Within DFT-HSE06, P21/c ZrO2 co-doped with 6.25% Al and 6.25% Gd on the cation sublattice, charge-compensated by vacancies on 3.12% of O sites (zero external stress, random alloy modelled by one Zr28Al2Gd2O62 SQS) (remark: not checked against measurements) is found to have an average high-frequency dielectric constant ε∞ of 4.34.
Within DFT-r2SCAN, gadolinium- and gallium-doped Pca2_1 ZrO2 with the two dopants on 3.12% and 3.12% of the cation sites respectively and 1.56% of the O sites vacant for charge compensation (zero external stress, random alloy modelled by one Zr30GdGaO63 SQS) (remark: not checked against measurements) is found to have an average high-frequency dielectric constant ε∞ of 4.97.
polar orthorhombic (Pca21) ZrO2 with Ca on 3.12% of the cation sites and compensating vacancies on 1.56% of the O sites (stress-free, one quasi-random Zr31CaO63 cell) was studied in DFT-HSE06 (remark: not checked against measurements), where its average high-frequency dielectric constant ε∞ equals 4.62.
Pca2₁ HfO2 with Mg on 6.25% and Ta on 12.5% of the cation sites (zero external stress, random alloy modelled by one Hf26Ta4Mg2O64 SQS) was studied in DFT-HSE06 (remark: not checked against measurements), where its average high-frequency dielectric constant ε∞ equals 4.45.
La,F-codoped polar orthorhombic Hf0.5Zr0.5O2 (Pca2₁) with La on 6.25% of cation sites and F on 3.12% of anion sites (zero external stress, random alloy modelled by one Hf15Zr15La2O62F2 SQS) was studied in r2SCAN+rVV10 (remark: not checked against measurements), where its average high-frequency dielectric constant ε∞ equals 4.80.
Within DFT-PBEsol, P42/nmc-phase ZrO2 with 6.25% Y and 6.25% Gd cation substitution, compensated by vacancies on 3.12% of the O sites (zero external stress, random alloy modelled by one Zr28Y2Gd2O62 SQS) (remark: not checked against measurements) is found to have an average high-frequency dielectric constant ε∞ of 5.40.
Within DFT (LDA), the tetragonal (P42/nmc) phase of ZrO2 doped with Sc on 12.5% of cation sites, with 3.12% of the O sites vacant for charge compensation (zero external stress, random alloy modelled by one Zr28Sc4O62 SQS) (remark: not checked against measurements) is found to have an average high-frequency dielectric constant ε∞ of 5.50.
monoclinic (P21/c) HfO2 with Mo on 12.5% of the cation sites and compensating vacancies on 6.25% of the cation sites (stress-free, one quasi-random Hf26Mo4O64 cell) was studied in DFT-HSE06 (remark: not checked against measurements), where its average high-frequency dielectric constant ε∞ equals 4.40.
Pca2₁ ZrO2 with Y on 9.38% and V on 9.38% of the cation sites (zero external stress, random alloy modelled by one Zr26Y3V3O64 SQS) was studied in DFT-r2SCAN (remark: not checked against measurements; the polar phase is strongly distorted), where its average high-frequency dielectric constant ε∞ equals 5.13.
Within r2SCAN+rVV10, Si-doped tetragonal ZrO2 (P42/nmc) with 6.25% of the cation sites substituted (in-plane lattice fixed to the polar phase's (001) plane at 0% biaxial strain, most stable orientation of this phase, one Zr30Si2O64 special quasirandom structure) (remark: not checked against measurements; the tetragonal cell is distorted, and is tetragonal only on average) is found to have an average high-frequency dielectric constant ε∞ of 4.92.
the tetragonal (P42/nmc) phase of HfO2 doped with Cd on 9.38% of cation sites, with 4.69% of the O sites vacant for charge compensation (zero external stress, random alloy modelled by one Hf29Cd3O61 SQS) was studied in DFT-HSE06 (remark: not checked against measurements; the tetragonal cell is distorted, and is tetragonal only on average), where its average high-frequency dielectric constant ε∞ equals 4.35.
the tetragonal (P42/nmc) phase of Hf0.5Zr0.5O2 doped with Sc on 6.25% of cation sites, with 1.56% of the O sites vacant for charge compensation (in-plane lattice fixed to the polar phase's (111) plane at -1% biaxial strain, most stable orientation of this phase, one Hf15Zr15Sc2O63 special quasirandom structure) was studied in DFT-PBEsol (remark: not checked against measurements), where its average high-frequency dielectric constant ε∞ equals 5.33.
the tetragonal (P42/nmc) phase of Hf0.5Zr0.5O2 doped with Er on 18.8% of cation sites, with 4.69% of the O sites vacant for charge compensation (zero external stress, random alloy modelled by one Hf13Zr13Er6O61 SQS) was studied in DFT-PBEsol (remark: not checked against measurements; the tetragonal cell is distorted, and is tetragonal only on average; nearer to cubic than to tetragonal), where its average high-frequency dielectric constant ε∞ equals 5.15.
Within DFT-r2SCAN, lanthanum- and germanium-doped Pca2_1 ZrO2 with the two dopants on 12.5% and 6.25% of the cation sites respectively and 3.12% of the O sites vacant for charge compensation (zero external stress, random alloy modelled by one Zr26La4Ge2O62 SQS) (remark: not checked against measurements; the polar phase is strongly distorted; a more distorted form of the stress-free polar phase is lower) is found to have an average high-frequency dielectric constant ε∞ of 4.82.
C-doped polar orthorhombic Hf0.5Zr0.5O2 (Pca2₁) with C on 6.25% of cation sites (zero external stress, random alloy modelled by one Hf15Zr15C2O64 SQS) was studied in DFT-r2SCAN (remark: not checked against measurements), where its average high-frequency dielectric constant ε∞ equals 4.72.
Ce-doped t-ZrO2 (P42/nmc, 12.5% cation substitution, dopants clustered on adjacent sites) (supercell of Zr28Ce4O64, σij = 0 for all components) was studied in r2SCAN+rVV10 (remark: not checked against measurements), where its average high-frequency dielectric constant ε∞ equals 5.35.
ytterbium-doped HfO2, monoclinic P21/c polymorph, 18.8% cation-site substitution, 4.69% of O sites vacant as compensation (zero external stress, random alloy modelled by one Hf26Yb6O61 SQS) was studied in DFT-PBEsol (remark: not checked against measurements), where its average high-frequency dielectric constant ε∞ equals 4.73.
Pca2₁ Hf0.25Zr0.75O2 with 12.5% Y on cation sites, compensated by vacancies on 3.12% of O sites (zero external stress, random alloy modelled by one Zr21Hf7Y4O62 SQS) was studied in DFT-HSE06 (remark: not checked against measurements; a more distorted form of the stress-free polar phase is lower), where its average high-frequency dielectric constant ε∞ equals 4.46.
Within DFT-PBEsol, Mg:Hf0.5Zr0.5O2, tetragonal P42/nmc, 3.12% cation-site substitution with 1.56% compensating and 3.12% additional uncompensated O-site vacancies (zero external stress, random alloy modelled by one Zr16Hf15MgO61 SQS) (remark: not checked against measurements; the tetragonal cell is distorted, and is tetragonal only on average; the cell is held, and may deform if free) is found to have an average high-frequency dielectric constant ε∞ of 5.95.
tetragonal (P42/nmc) HfO2 with Si on 9.38% of the cation sites (stress-free, one quasi-random Hf29Si3O64 cell) was studied in DFT-HSE06 (remark: not checked against measurements; the tetragonal cell is distorted, and is tetragonal only on average), where its average high-frequency dielectric constant ε∞ equals 4.30.
Within DFT (LDA), Te-doped tetragonal HfO2 (P42/nmc) with 12.5% of the cation sites substituted (zero external stress, random alloy modelled by one Hf28Te4O64 SQS) (remark: not checked against measurements; the tetragonal cell is distorted, and is tetragonal only on average) is found to have an average high-frequency dielectric constant ε∞ of 5.42.
Pca2₁ Hf0.5Zr0.5O2 with Y on 6.25% and Ta on 6.25% of the cation sites (zero external stress, random alloy modelled by one Hf14Zr14Y2Ta2O64 SQS) was studied in DFT (LDA) (remark: not checked against measurements), where its average high-frequency dielectric constant ε∞ equals 5.34.
monoclinic (P21/c) ZrO2 where Ga occupies 3.12% of the cation sites and F occupies 1.56% of the anion sites (zero external stress, random alloy modelled by one Zr31GaO63F SQS) was studied in DFT-PBEsol (remark: not checked against measurements), where its average high-frequency dielectric constant ε∞ equals 5.24.
monoclinic (P21/c) ZrO2 with Nb on 6.25% of the cation sites and N on 3.12% of the anion sites (stress-free, one quasi-random Zr30Nb2O62N2 cell) was studied in r2SCAN+rVV10 (remark: not checked against measurements), where its average high-frequency dielectric constant ε∞ equals 5.10.
vacancy-compensated N-doped tetragonal ZrO2 (P42/nmc), with N on 3.12% of anion sites and vacancies on 1.56% of O sites (coherent with the polar phase's (001) plane at +2% biaxial strain, in its own energetically preferred orientation, Zr32O61N2 simulation cell) was studied in r2SCAN+rVV10 (remark: not checked against measurements; the tetragonal cell is distorted, and is tetragonal only on average), where its average high-frequency dielectric constant ε∞ equals 4.91.
monoclinic (P21/c) ZrO2 where Gd occupies 3.12% of the cation sites and F occupies 1.56% of the anion sites (zero external stress, random alloy modelled by one Zr31GdO63F SQS) was studied in r2SCAN+rVV10 (remark: not checked against measurements), where its average high-frequency dielectric constant ε∞ equals 4.84.
Si-doped tetragonal Hf0.5Zr0.5O2 (P42/nmc) with 6.25% of the cation sites substituted (in-plane lattice fixed to the polar phase's (001) plane at 0% biaxial strain, most stable orientation of this phase, one Hf15Zr15Si2O64 special quasirandom structure) was studied in r2SCAN+rVV10 (remark: not checked against measurements; the tetragonal cell is distorted, and is tetragonal only on average), where its average high-frequency dielectric constant ε∞ equals 4.76.
Within DFT (LDA), Sc,Cl-codoped polar orthorhombic ZrO2 (Pca2₁) with Sc on 3.12% of cation sites and Cl on 1.56% of anion sites (zero external stress, random alloy modelled by one Zr31ScO63Cl SQS) (remark: not checked against measurements) is found to have an average high-frequency dielectric constant ε∞ of 5.52.
the tetragonal (P42/nmc) phase of Hf0.5Zr0.5O2 doped with Ga on 6.25% of cation sites, with 1.56% of the O sites vacant for charge compensation (zero external stress, random alloy modelled by one Hf15Zr15Ga2O63 SQS) was studied in r2SCAN+rVV10 (remark: not checked against measurements), where its average high-frequency dielectric constant ε∞ equals 4.87.
tetragonal ZrO2 (P42/nmc) whose O sites are 4.69% vacant, uncompensated (supercell of Zr32O61, σij = 0 for all components) was studied in DFT-PBEsol (remark: not checked against measurements), where its average high-frequency dielectric constant ε∞ equals 6.57.
Within DFT-r2SCAN, Sc/W co-substituted Hf0.5Zr0.5O2 (monoclinic, P21/c) with cation fractions of 6.25% and 3.12%, respectively (zero external stress, random alloy modelled by one Zr15Hf14Sc2WO64 SQS) (remark: not checked against measurements) is found to have an average high-frequency dielectric constant ε∞ of 4.77.
Pca2₁ HfO2 with 18.8% Cr on cation sites, compensated by vacancies on 4.69% of O sites (zero external stress, random alloy modelled by one Hf26Cr6O61 SQS) was studied in DFT-r2SCAN (remark: not checked against measurements), where its average high-frequency dielectric constant ε∞ equals 4.83.